compound  space group  functional  calculated E_g (direct) [eV]  calculated band-gap energy (incl. SOC) [eV]
KN3O4 (potassium dinitramide)  P21/c  DFT-HSE06  4.53  4.51